{"compound": "N_O substitutional defect in the TiN(001)/m-HfO2(010)/TiN(001) heterostructure with 7.5 O/nm² in excess", "system": "7.4 angstrom from the electrode's outer atomic plane at interface no. 1, inside monoclinic HfO2, bonding partners 3 Hf, 9.4×10¹³ per square centimetre", "method": "r2SCAN meta-GGA", "remark": "one site in one model; not checked against measurements", "defect formation energy for electrons exchanged with the electrode Fermi level, with respect to N2 and O2 molecules [eV]": 4.38}
{"compound": "surface reaction CH3CH2I_ads → CH2CH2I_ads + H_ads on Mo(110) with 4.5 × 10¹⁴ cm⁻² of preadsorbed N(CH3)2", "system": "slab cell with a surface area of 1.12 nm²", "method": "RPBE//rev-vdW-DF2", "remark": "the layer rearranges into a higher form than its reference, and a lower one may exist; a lower path, on which other bonds change too, may exist; a reactant or product has no intact minimum", "transition-state energy relative to the gas-phase reactant [eV]": 1.83}
{"compound": "Ru(0001), with a quarter layer of O in hcp hollows (2×2)", "system": "C atom (in C6H8Ru; bonded to H, 2 C and Ru; one of 4 alike) of reacted (benzene)(1,3-cyclohexadiene)ruthenium (split into C6H8Ru (on O and Ru) and C6H6 (with no bond to the surface)), coverage 0.99 per nm²", "method": "RPBE ΔSCF on r2SCAN+rVV10 geometries", "remark": "its lab check passed, but had no case like this; other products may be lower", "C 1s binding energy (referenced to the Fermi level, calibrated to one measured line) [eV]": 284.03}
{"compound": "Si(111), with one OH on each top Si atom", "system": "band of the Si-O stretch of O bonded to Mo and Si (mixed with the Mo-O stretch of O bonded to Mo and Si; motion of the slab's own bonds; one mode per cell) at the reacting site after the step O-H* + MoO2Cl2 → O-MoO2Cl* + HCl, 1.2 nm² cell", "method": "rev-vdW-DF2", "remark": "an idealized termination; the product may have lower forms", "average length of the stretching bonds [angstrom]": 1.716}
{"compound": "hydrolysis by water of the Si-Si bond of SiH3-SiH3 in aqueous solution (cluster model of silicon)", "system": "in neat water with 4 additional explicit waters, associative route", "method": "LC-ωPBE-D3(BJ)/SMD//B3LYP-D4", "remark": "this method missed its lab check", "Δ‡G at 25 °C (greatest increase from the reactants or any preceding local minimum) [kJ mol⁻¹]": 137.6, "log10 of the pseudo-first-order Eyring rate constant per bond in s⁻¹ at 25 °C in pure water": -11.3}
{"compound": "boron phosphide (BP)", "space_group": "F-43m", "system": "cleavage along the (100) plane, interlayer spacing 1.13 Å at the cut, P termination on one face and B on the other", "method": "r2SCAN meta-GGA", "maximum local magnetic moment at a rigid opening of 1.4 Å [μB]": 0.30, "maximum local magnetic moment at a rigid opening of 1.9 Å [μB]": 0.47, "maximum local magnetic moment at a rigid opening of 2.6 Å [μB]": 0.53, "maximum local magnetic moment at a rigid opening of 3.6 Å [μB]": 0.55}
{"compound": "gaseous GeCl(NMe2)", "system": "name: chloro(dimethylamido)germanium", "method": "binary-encounter-Bethe (BEB) theory on G0W0 levels//ωB97X-D3(BJ)", "remark": "not checked against measurements", "total ionization cross section at an incident electron energy of 70 eV [Å²]": 15.6, "total ionization cross section at an incident electron energy of 100 eV [Å²]": 14.9, "total ionization cross section at an incident electron energy of 200 eV [Å²]": 11.5, "total ionization cross section at an incident electron energy of 500 eV [Å²]": 6.57, "total ionization cross section at an incident electron energy of 1000 eV [Å²]": 3.94}
{"compound": "wurtzite GaN", "space_group": "P63mc", "system": "Be on Ga's site next to O on N's site, in its lowest form at each charge", "method": "r2SCAN meta-GGA", "remark": "not checked against measurements", "lowest principal elastic dipole moment at charge 0 (positive sign: defect expands the lattice) [eV]": -9.3, "second-largest principal component of the elastic dipole tensor for charge state 0 (positive if the defect expands the lattice) [eV]": -9.3, "largest principal value of the elastic dipole tensor in charge state 0 (positive for lattice expansion) [eV]": -3.7}
{"compound": "amorphous indium gallium zinc oxide with an atomic ratio of In:Ga:Zn = 2:1:3", "system": "Zn atom (bonded to 4 O; 3.69 Å from the defect) at interstitial H (charge -1; as a hydroxyl; nearest metals Zn at 2.5 Å, Zn at 2.6 Å, Zn at 2.6 Å, Ga at 2.7 Å and In at 2.7 Å)", "method": "r2SCAN meta-GGA", "remark": "such values missed their lab check; a learned potential made the glass; it may ionize in a larger cell; metals trap two of the electrons, and in HSE06 such forms are almost never as stable as charge +1", "⁶⁷Zn NQCC (C_Q) [MHz]": 12.5, "η (EFG)": 0.88}
{"compound": "Mo(110)/amorphous Al2O3/Mo(110) with an excess of 6.2 O atoms nm⁻²", "system": "O atom (bonded to 2 Al at 1.72 to 1.88 Å and 1 Y at 2.17 Å; bonded to the added Y; 3.4 Å into the amorphous Al2O3 from the electrode's outer plane) at Y on Al's site (2.4 Å into the amorphous Al2O3 from the electrode's outer plane) in a stack", "method": "r2SCAN ΔSCF", "remark": "atoms' shifts narrowly missed their lab check; one small model of the interface; the stack has a lower, rebuilt form; the oxide's binding energies are probably too high", "O 1s BE (vs. E_F, calibrated to one measured line) [eV]": 530.92}
{"compound": "m-hafnia", "system": "arsenic substituting for oxygen (As(O)), 3-fold O site, q = +5, relaxed to an off-site As_i–V_O-like geometry, no phonon–carrier scattering, defect density 1e20 cm⁻³, isotropic average", "method": "HSE06 (partly with r2SCAN force constants) + T-matrix and Boltzmann transport", "remark": "the same calculation in r2SCAN missed its lab check on dopants that give free carriers; the defect's scattering is probably a little low; the host's anharmonic force constants fit less well than usual", "LTC at 300 K with the defect modelled solely by changes in interatomic force constants [W m⁻¹ K⁻¹]": 8.63}
{"compound": "SiH3SiH2 adsorbed on Si-terminated CoSi2(111) precovered with 2.7 (Cp) per nm²", "system": "slab cell with a surface area of 1.49 nm²", "method": "rev-vdW-DF2", "remark": "the layer rearranges into a higher form than its reference, and a lower one may exist; the search may have missed a lower arrangement of the layer", "shortest adsorbate-to-substrate Si–Co bond distance [angstrom]": 2.25, "shortest Si(adsorbate)–Si(surface) bond length [angstrom]": 2.54, "shortest adsorbate-to-substrate H–Si bond distance [angstrom]": 1.83, "d_max(Si-H) within the adsorbate [angstrom]": 1.64, "length of the Si–Si bond in the adsorbed state [angstrom]": 2.37}
{"compound": "Pd2Si", "space_group": "P-62m", "system": "dissolved Na, rich limits set by the pure elements or spontaneous vacancies, ignoring other compounds", "method": "PBEsol on r2SCAN geometries", "remark": "not checked against measurements", "activation energy for interstitial diffusion at equilibrium under Pd-rich conditions, referenced to the most stable site [eV]": 4.04, "activation energy for interstitial diffusion at equilibrium under Si-rich conditions, referenced to the most stable site [eV]": 4.20}
{"compound": "wurtzite CdS (P63mc) with In on 2.78% of the Cd sites (5.5×10²⁰ cm⁻³)", "system": "periodic array of neutral dopants, at the undoped r2SCAN+rVV10 lattice, no spin-orbit coupling", "method": "r2SCAN meta-GGA", "remark": "the same calculation in HSE06 missed its lab check", "m*_opt ∥ c (undoped host, rigid bands, same n) [m_e]": 0.354, "rigid-band optical mass m*_opt perpendicular to c of the undoped crystal at matched electron density [m_e]": 0.387}
{"compound": "cyclo-CH(O)CHCHCHCH adsorbed on Rh(100)", "method": "optB88-vdW//rev-vdW-DF2", "remark": "the same calculation in rev-vdW-DF2 missed its lab check", "formation energy relative to H2O(g), CH4(g) and H2(g) [eV]": 4.20}
{"compound": "amorphous indium gallium zinc oxide with an atomic ratio of In:Ga:Zn = 1:1:4", "system": "hydroxyl's H at interstitial H (charge +1)", "method": "r2SCAN meta-GGA", "remark": "such values missed their lab check, which had only other elements; a learned potential made the glass; most sites include a lasting rearrangement of the glass", "average of abs(C_Q) for hydrogen-2 over the 5 sites where the O it is bound to is bonded to 3 Zn [MHz]": 0.239}
{"compound": "cubic diamond (carbon)", "system": "aluminum-sulfur pair (Al(C)–S(C)), charge -1, atom: C with 3 C at 1.51 Å and 1 Al at 1.74 Å, 1.7 Å from the defect", "method": "PBEsol ΔSCF on r2SCAN geometries", "remark": "such values missed their lab check; one k-point can split like atoms by about 0.3 eV", "C 1s core-level shift relative to the perfect crystal [eV]": -2.87}
{"compound": "a 2-atom Ru cluster on α-cristobalite SiO2(101) with 2.4 OSiMe3 and 2.4 OH per nm²", "system": "unreacted with the surface", "method": "r2SCAN+rVV10", "remark": "this method missed its lab check; may include a change of the surface itself; an atom lies within the surface; rests on an intact structure that is metastable against reacting with the surface; the flat form isn't level", "energy change on going from the flat-lying to the heaped or upright form [eV]": 0.19}
{"compound": "reaction Zr(cyclo[CCHCHCHCH])Cl3* → ZrCl3* + cyclo[CCHCHCHCH]* on Al-terminated D023-ZrAl3(110)", "method": "rev-vdW-DF2", "remark": "this method missed its lab check", "activation barrier relative to the adsorbed reactant [eV]": 1.48}
{"compound": "germanium (Ge)", "space_group": "Fd-3m", "system": "ordered Be-for-Ge substitution (1 per 16 Ge sites), charge-neutral Ge15Be cell with R3m symmetry, under [111] uniaxial tensile stress, remaining stresses zero", "method": "r2SCAN meta-GGA", "ε_trans (⊥ load, ⊥ [1-10]) at ε_axial = +1% [%]": -0.1, "ε_trans (⊥ load, ⊥ [1-10]) at ε_axial = +2.5% [%]": -0.4, "ε_trans (⊥ load, ⊥ [1-10]) at ε_axial = +5% [%]": -1.0, "ε_trans (⊥ load, ⊥ [1-10]) at ε_axial = +7.5% [%]": -1.5, "ε_trans (⊥ load, ⊥ [1-10]) at ε_axial = +10% [%]": -1.8, "ε_trans (⊥ load, ⊥ [1-10]) at ε_axial = +12.5% [%]": -2.0}
{"compound": "amorphous Ta2O5 surface at a coverage of 4.7 OH per nm²", "system": "Si atom (in Cl3Si; bonded to 3 Cl, and to O of the surface) of reacted SiCl4 (split into Cl3Si (on O) and Cl (with no bond to the surface)), adsorbed at an areal density of 0.79/nm²", "method": "r2SCAN ΔSCF on r2SCAN+rVV10 geometries", "remark": "not checked against measurements; one small patch, and a learned potential made the glass; the surface is metastable, as it has a lower form; other products may be lower", "Si 2p3/2 core-level shift with respect to Si bound to 4 Cl atoms in gaseous SiCl4 [eV]": -2.64, "initial-state term of ΔE_B(Si 2p3/2) relative to Si attached to 4 Cl in SiCl4 gas [eV]": -1.67, "electronic relaxation part of the silicon 2p3/2 XPS shift, referenced to Si attached to 4 Cl in SiCl4 vapour [eV]": -0.97}
{"compound": "transition state of the gas-phase ligand exchange SiH(N(CH3)2)3 + Zn(C2H5)2 → SiH(CH2CH3)(N(CH3)2)2 + Zn(N(CH3)2)(C2H5)", "system": "singlet PES", "method": "ωB97X-D3(BJ)", "absolute value of the imaginary frequency [cm⁻¹]": 170, "r(N–Zn) for the extra bond linking the two reactants [angstrom]": 2.18, "Mayer bond order (MBO) of the additional N–Zn bond linking the reactants": 0.31, "Hirshfeld fragment charge (first reactant) [e]": 0.03}
{"compound": "oxygen vacancy with 2 incorporated fluorine atoms near the interface of amorphous Al2O3 on amorphous InGaZnO4", "system": "2.5 Å from interface 2 on the amorphous InGaZnO4 side", "method": "r2SCAN meta-GGA", "remark": "one site in one model; a nearby site is lower; a lower state of another sort isn't counted; a lower structure may be missing; not checked against measurements", "F binding energy, positive when bound, referenced to 2 separate F_i 6.3 Å into a-InGaZnO4, E_F at the VBM of a-InGaZnO4 [eV]": 2.23}
{"compound": "ligand redistribution AlH2F(g) + BH3(g) → AlH3(g) + BH2F(g)", "method": "collision-limit rate theory on PBE0-D3(BJ)//ωB97X-D3(BJ)", "remark": "not checked against measurements; no saddle was found, and the real rate may be far lower; the pair may be trapped as a complex", "upper bound on log10 k_HPL at 100 °C (k in cm³/molecule/s)": -13.9, "upper bound on log10 k_HPL at 200 °C (k in cm³/molecule/s)": -12.9, "upper bound on log10 k_HPL at 300 °C (k in cm³/molecule/s)": -12.2, "upper bound on log10 k_HPL at 400 °C (k in cm³/molecule/s)": -11.8}